DFT results

At the SevenNet-0 (machine-learned potential) level, tetragonal InScAl2N4 [No. 111] shows a lowest Γ-point phonon frequency excluding acoustic modes (imaginary reported as negative) of 165.9 cm^-1.
At the GGA-PBE level, rhombohedral CdAl [No. 166] (remark: doubtful: the k-mesh, or the interpolation on it, may be too coarse) shows a lowest Γ-point phonon frequency excluding acoustic modes (imaginary reported as negative) of 54.43 cm^-1.
According to r²SCAN+D3(BJ)-ATM, a freestanding sheet of GaSe (-1.5% uniaxial strain in its plane, at right angles to a shortest lattice vector) has a lowest Γ-point phonon frequency excluding acoustic modes (imaginary reported as negative) of 57.52 cm^-1.
According to vdW-DF-C09, hexagonal SiGeC2 [No. 187] has a lowest Γ-point phonon frequency excluding acoustic modes (imaginary reported as negative) of 49.20 cm^-1.